{"formula": "β-Si3N4", "sg": "P63/m, hexagonal", "case": "Ta interstitial (Ta(i)), total magnetic moment 2 μB for q = +1 and 1 μB for q = 0", "xc": "r2SCAN meta-GGA", "remark": "such values missed their lab check", "reorganisation energy λ for q = +1, starting at the q = 0 equilibrium geometry [eV]": 0.65, "Huang-Rhys parameter for charge state +1, from the relaxed geometry of charge state 0": 9.6, "ħω_eff, charge state q = +1, along the +1/0 configuration coordinate [meV]": 56, "reorganisation energy λ for q = 0, starting at the q = +1 equilibrium geometry [eV]": 0.60, "Huang-Rhys parameter for charge state 0, from the relaxed geometry of charge state +1": 9.0, "ħω_eff, charge state q = 0, along the +1/0 configuration coordinate [meV]": 53}
{"formula": "4H-SiC", "sg": "P63mc", "case": "As on Si's site next to Cl on C's site, on the hexagonal site of Si and the quasi-cubic site of C, net spin 0 μB at charge +2 and 1 μB at charge +1, in a metastable form at charge +1", "xc": "HISS", "remark": "such values missed their lab check", "reorganisation energy λ for q = +2, starting at the q = +1 equilibrium geometry [eV]": 0.82, "Huang-Rhys parameter for charge state +2, from the relaxed geometry of charge state +1": 15, "ħω_eff, charge state q = +2, along the +2/+1 configuration coordinate [meV]": 50, "reorganisation energy λ for q = +1, starting at the q = +2 equilibrium geometry [eV]": 0.49, "Huang-Rhys parameter for charge state +1, from the relaxed geometry of charge state +2": 9.7, "ħω_eff, charge state q = +1, along the +2/+1 configuration coordinate [meV]": 45}